{"formula": "HfTa4C5", "sg": "C2/m", "xc": "PET-OMAD-S (machine-learned potential)", "enthalpy of formation [eV/atom]": -0.78}
{"formula": "ordered ScIn0.5Ga0.5O3", "sg": "R3", "xc": "LDA", "remark": "doubtful: it includes the strain energy of another functional's geometry", "enthalpy of formation [eV/atom]": -2.93}
{"formula": "Pb2Si4As3P3", "case": "sheet", "xc": "PET-OMAD-S+D3(BJ) (machine-learned potential)", "enthalpy of formation [eV/atom]": 0.28}
{"formula": "Ca2Fe2OS2F2", "sg": "I4/mmm", "xc": "PBEsol", "enthalpy of formation [eV/atom]": -2.06}
{"formula": "Ir3NiGe2Si2", "sg": "Pm", "xc": "PBE", "remark": "doubtful: it includes the strain energy of another functional's geometry", "enthalpy of formation [eV/atom]": -0.48}
{"formula": "CdTi4P4S", "sg": "I4/mmm", "xc": "PBEsol", "enthalpy of formation [eV/atom]": -0.63}
{"formula": "Zn3SSeTe", "sg": "P3m1", "xc": "PBE", "enthalpy of formation [eV/atom]": -0.61}
{"formula": "ZrTa2IrSi4", "sg": "Pm", "xc": "PBE", "remark": "doubtful: it includes the strain energy of another functional's geometry", "enthalpy of formation [eV/atom]": -0.44}
{"formula": "Ti3Nb3Ga2", "sg": "Pmm2", "xc": "PBE", "remark": "doubtful: it includes the strain energy of another functional's geometry", "enthalpy of formation [eV/atom]": -0.24}
{"formula": "ordered GaSb0.25As0.75", "sg": "P3m1", "xc": "LDA", "enthalpy of formation [eV/atom]": -0.25}
{"formula": "TiTaNb2Co8", "sg": "R3m", "xc": "TPSS", "remark": "doubtful: it includes the strain energy of another functional's geometry", "enthalpy of formation [eV/atom]": -0.21}
{"formula": "ordered Mg0.5Zn0.5SiO3", "sg": "R3", "xc": "PW91", "remark": "doubtful: it includes the strain energy of another functional's geometry", "enthalpy of formation [eV/atom]": -2.51}
{"formula": "ZrCo6Ge3Si3", "sg": "P-6m2", "xc": "PET-OMat-S (machine-learned potential)", "enthalpy of formation [eV/atom]": -0.49}
{"formula": "CuAu-type In0.5Ga0.5As", "xc": "SCAN", "remark": "doubtful: it includes the strain energy of another functional's geometry", "enthalpy of formation [eV/atom]": -0.34}
{"formula": "ZnO", "sg": "P42/mnm", "experimental value": "ZnO (zincite, P63mc): formation enthalpy -348.28 kJ/mol (298 K)", "xc": "LDA", "enthalpy of formation [eV/atom]": -1.61}
{"formula": "Sr2SnTiO6", "sg": "P4/mmm", "xc": "PBE", "enthalpy of formation [eV/atom]": -2.62}